First-principles data

| Formula | Symmetry | Case | Functional | Result |
|---|---|---|---|---|
| monoclinic Cd2 S6 Se1 Te1 Zn6 | Pm | (100) in-plane biaxial strain of +2% | PET-OMAD-S (machine-learned potential) | strain energy per atom 6.368 meV atom⁻¹; mean in-plane stress (negative in compression) 2.265 GPa |
| SnSSe | P3m1 | on the lattice of GeSSe | PET-MAD-S 1.6+D3(BJ) (machine-learned potential) | incompressibility 73 GPa |